WTiCAl in R3m by DFT-PBE -> density 8.180 g/cm³, mean distance to the nearest neighbour 2.282 Å, lattice constant a 3.029 Å, lattice constant c 20.75 Å, mean distance from the Al site to its 12 nearest neighbours 2.954 Å
ordered Ge0.9Si0.1 in R3m, under biaxial strain of -1.5% in the (0001) plane by PBE0 (remark: doubtful: the k-mesh, or the interpolation on it, may be too coarse) -> calculated band gap 1.5 eV
Al3LuO6 in R3 by WC -> mean electron mass 0.39 m_e
CoFe2Mn in Immm by DFT-PBEsol -> volume 11 Å³/atom
Ni2CoFe in F-43m, pressurized to 9 GPa by revPBE -> density of states within about 0.2 eV of the Fermi level 1.061 states/eV per atom, mean Fermi velocity 2.290 10⁵ m/s, spin polarisation near the Fermi level -69.96 %, largest spin moment on one atom 2.745 μB
AgInSi2O6 in I-42m by GW (G₀W₀@PBEsol) -> calculated smallest direct gap 2.557 eV
VCl3, sheet, +1.2% biaxial strain in its plane by DFT-PBE -> work function 5.9 eV
Co3NiV8 in Pm-3m by revPBE (remark: doubtful) -> largest spin moment on one atom 0.003 μB